First-principles data

crystal  case  theory  remark  full width at half maximum of the emission band at 0 K for electron capture at charge +1 [eV]
4H-SiC  C_Si–V_Si complex, hh configuration (hexagonal Si site + hexagonal Si site), total magnetic moment 1 μB for q = +1 and 0 μB for q = 0  DD-r²SCAN  the same atoms are lower as another defect; may be a broken-symmetry spin state; the spin is unsure; such values missed their lab check  0.59